Task: estimate the r²SCAN result for the CsLa2Ti2NbO10 (1 0 1) surface (space group P4mm, #99).
Answer: specific surface energy 0.95 J/m²

Q: What does Boltzmann equation in r²SCAN, with Ga's mass set to 27 give for GaAl2N3 (space group Cm, #8) (temperature: 300, mass of: Ga, mass: 27.0)?
A: The wave-like tunneling fraction of the lattice thermal conductivity at 300 K from the Boltzmann transport equation in r2SCAN with the mass of one element altered is 0.00 %, the four-phonon contribution to the total scattering rate of heat-carrying phonons at 300 K with one element's mass modified (BTE, r2SCAN) is 2.0 %, the mean free path above which phonons carry half of the heat at 300 K (Boltzmann transport equation, r²SCAN, altered mass for one element) is 455.2 nm, the a-axis lattice thermal conductivity κ_lat at 300 K with mass substitution on one element (r2SCAN, phonon BTE) is 233.32 W/(m·K), the b-direction κph at 300 K from the Peierls–Boltzmann equation at the r²SCAN level, with one element assigned a different atomic mass is 265.82 W/(m·K) and the r²SCAN Boltzmann transport lattice thermal conductivity κ_lat along c at 300 K with an artificial mass for one element is 239.47 W/(m·K).

Q: What does HSE06 give for Cd3BeSe4 (space group P-43m, #215)?
A: The calculated minimum direct band gap is 2.07 eV and the calculated band gap including spin-orbit coupling is 1.94 eV.

Task: estimate the r²SCAN result for CaPd2P2 (space group I4/mmm, #139).
Answer: r2SCAN electron-phonon resistivity at 300 K in the lowest-resistivity direction, including any SOC correction 11.77 μΩ cm

Q: What does r²SCAN+U+rVV10 give for the spinel nickel germanate (3 1 1) surface?
A: The specific surface energy is 2.09 J/m².

Q: What does Boltzmann equation in r²SCAN give for B3 beryllium telluride?
A: The ratio of coherence conductivity κc to total lattice thermal conductivity κL at 300 K (BTE with the r2SCAN functional) is 0.23 %, the max-to-min anisotropy ratio of the phonon thermal conductivity at 300 K from r²SCAN BTE calculations is 1.00, the lattice thermal conductivity along the least conductive direction at 300 K (BTE, r2SCAN) is 77.55 W/(m·K), the average phonon linewidth-to-frequency ratio at 300 K from the Boltzmann transport equation with r2SCAN is 0.23 %, the BTE-calculated mean phonon thermal conductivity κph at 300 K using the r²SCAN functional is 77.55 W/(m·K) and the r2SCAN orientationally averaged lattice thermal conductivity κ_lat for 20 nm grains at 300 K is 8.67 W/(m·K).

Q: What does r²SCAN+rVV10 give for the NaTaN2 (1 0 0) surface (space group Fd-3m, #227)?
A: The specific surface energy is 1.14 J/m².

Task: estimate the r²SCAN result for Th3C2O (space group Immm).
Answer: mass per unit volume 11.07 g cm⁻³, energy relative to competing phases 10 meV per atom, cohesive energy Ec 7.32 eV atom⁻¹ and N(EF) 0.40 per eV per atom

Task: estimate the Boltzmann equation in r²SCAN result for Hf3MoN6 (space group Cmc21).
Answer: ratio of coherence conductivity κc to total lattice thermal conductivity κL at 300 K (BTE with the r2SCAN functional) 6.21 %, max-to-min anisotropy ratio of the phonon thermal conductivity at 300 K from r²SCAN BTE calculations 1.68, lattice thermal conductivity along the least conductive direction at 300 K (BTE, r2SCAN) 4.35 W/(m·K), average phonon linewidth-to-frequency ratio at 300 K from the Boltzmann transport equation with r2SCAN 1.73 %, BTE-calculated mean phonon thermal conductivity κph at 300 K using the r²SCAN functional 6.16 W/(m·K) and r2SCAN orientationally averaged lattice thermal conductivity κ_lat for 20 nm grains at 300 K 2.45 W/(m·K)

Task: estimate the r²SCAN result for the (12-1) surface of Ag4Zn3Al2 (space group P-1).
Answer: E_vac − EF 4.58 eV

Q: What does r²SCAN give for the ordered ScIn0.5Al0.5 (2 1 1) surface (space group Fm-3m, #225)?
A: The specific surface energy is 1.27 J/m².

Q: What does r²SCAN give for CuNi3O6 (space group R3, #146)?
A: The modulus of rigidity (G) is 82 GPa and the E is 220 GPa.

Q: What does BSE on r²SCAN give for Sr5Ti2N6 (space group C2/c, #15)?
A: The X-ray linear dichroism (XLD) at the nitrogen K edge is 1.37 Mb and the energy of the first N K-edge peak below the conduction band minimum (BSE) is -1.2 eV.

Task: estimate the vdW-DF-cx result for TaGa3 (space group I4/mmm, #139).
Answer: mass per unit volume 10.42 g cm⁻³, energy relative to competing phases 1 meV per atom and N(EF) 0.20 per eV per atom

Q: What does the Bethe-Salpeter equation for an X-ray absorption spectrum (on r²SCAN's bands) give for Ba2PbCeO6 (space group R-3)?
A: The Bethe–Salpeter O 1s photoabsorption cross section at the lowest-energy peak is 1.53 Mb.

Task: estimate the phonons alone in r²SCAN, at 300 K result for Y4P3Se (space group I4/mmm, #139).
Answer: mean free path of conduction electrons at 300 K with the r2SCAN meta-GGA 16.4 nm

Q: What does r²SCAN+U, with HSE06's ε∞ give for Na2CoGeO4 (space group Pc, #7)?
A: The static k value is 5.9.

Q: What does DD-RSH-CAM with spin-orbit coupling give for defect chalcopyrite ZnGa2S4 (space group I-4)?
A: The calculated minimum direct energy gap less the fundamental gap with the dielectric-dependent range-separated hybrid DD-RSH-CAM is 0.00 eV.

Task: estimate the r²SCAN result for HfZrCu2Ga2 (space group Pmc2_1, #26) (remark: the magnetic order is undecided).
Answer: maximum local magnetic moment 0.12 Bohr magnetons, spontaneous magnetization 0.06 T, magnitude of the spin polarization at the Fermi level 23 % and energy advantage of parallel spin alignment over the best alternative arrangement 1 meV per magnetic atom

Task: estimate the r²SCAN+U result for NaCrW2O8 (space group P2/c, #13).
Answer: E_form -2.28 eV atom⁻¹

Task: estimate the G0W0@r²SCAN result for AsTeSe3 (space group P2_1/m, #11).
Answer: hot-electron lifetime at 2 eV (G0W0) 8.4 fs, inelastic mean free path (IMFP) of 2 eV electrons from G₀W₀ 2.5 nm, inelastic mean free path (IMFP) of 5 eV electrons from G₀W₀ 1.3 nm, G0W0 quasiparticle lifetime of holes 2 eV below the Fermi level 4.4 fs and hole λ_inel (2 eV, G₀W₀) 1.4 nm

Task: estimate the r²SCAN result for CeMgAu (space group P-62m, #189).
Answer: E_form -0.65 eV atom⁻¹

Q: What does r²SCAN give for Mg2Rh5SiB2 (space group P4/mbm)?
A: The incompressibility is 219 GPa.

Task: estimate the r²SCAN result for LaPd2 (space group Cmcm).
Answer: calculated band gap Eg 0.00 eV

Q: What does r²SCAN+rVV10 give for the (11-20) surface of InS (space group P3m1) (remark: perhaps lowered by a distortion)?
A: The specific surface energy is 0.40 J/m².

Q: What does r²SCAN give for wurtzite beryllium selenide (space group P6_3mc, #186)?
A: The E_form is -0.93 eV atom⁻¹.

Q: What does r²SCAN+rVV10 give for BiSb2Se3 (space group P-3m1, #164)?
A: The width of the energy window where the principal components of Re ε differ in sign is 0.00 eV, the chroma √(a*² + b*²) is 6, the CIELAB lightness is 80, the a* (redness/greenness) is -2, the CIELAB yellow-blue coordinate b* is -6 and the total solar absorptance of a smooth, flat surface is 48 %.

Task: estimate the Ziman's formula (on r²SCAN's electron-phonon coupling, with PBEsol's spin-orbit correction) result for Y2ZnTe (space group Cmcm, #63).
Answer: temperature coefficient of the phonon-limited resistivity at 300 K (r2SCAN, with any spin-orbit correction) 0.346 % per K

Task: estimate the r²SCAN result for Al8BiAs7 (space group F-43m, #216).
Answer: mass per unit volume 4.12 g cm⁻³, energy relative to competing phases 36 meV per atom and cohesive energy Ec 3.71 eV atom⁻¹

Task: estimate the strained cells' levels (r²SCAN, without spin-orbit coupling) result for ordered Bi2Te1.5S1.5 (space group R3m, #160).
Answer: deformation potential constant for holes 5.1 eV

Q: What does HSE06 give for tetragonal silicon disulfide?
A: The calculated band gap Eg is 4.20 eV.

Task: estimate the r²SCAN, intrinsic part, bands filled at 300 K result for VMo (space group Cmmm).
Answer: r²SCAN intrinsic SHC for a spin current polarized along its flow direction 97 ħ/e S/cm and intrinsic spin Hall conductivity calculated with r²SCAN -331 ħ/e S/cm